First-principles data

InErPbCl₆ in P-31c by r2SCAN+rVV10 → nearest-neighbour Er–Cl distance 2.61 Å, nearest-neighbour Pb–Cl distance 2.89 Å, nearest-neighbour In–Cl distance 3.14 Å
Pt₂Rh₂Zr₇ in Imm2 by r²SCAN → nearest-neighbour Zr–Rh distance 2.59 Å, nearest-neighbour Zr–Pt distance 2.72 Å
HgAg₂F₆ in P-1 by r2SCAN+rVV10 → nearest-neighbour Ag–F distance 2.07 Å, nearest-neighbour Hg–F distance 2.12 Å
TiPt12Zn3 in P4/mmm by r²SCAN → nearest-neighbour Pt–Zn distance 2.73 Å, shortest Pt–Pt bond length 2.74 Å, nearest-neighbour Ti–Pt distance 2.74 Å
CoLaGe₃ in Cmmm by r²SCAN → nearest-neighbour Co–Ge distance 2.35 Å, nearest-neighbour La–Ge distance 3.15 Å
WMnMgO₆ in P4₂nm by r2SCAN+U → nearest-neighbour W–O distance 1.89 Å, nearest-neighbour Mn–O distance 1.90 Å, nearest-neighbour Mg–O distance 2.02 Å
In₂AgNb in P4/mmm by r²SCAN → nearest-neighbour Ag–In distance 2.98 Å, nearest-neighbour Nb–In distance 2.98 Å
GaZnCu₂Sr in Imm2 by r²SCAN → nearest-neighbour Cu–Ga distance 2.45 Å, shortest Cu–Cu bond length 2.49 Å, nearest-neighbour Cu–Zn distance 2.51 Å, nearest-neighbour Sr–Zn distance 3.28 Å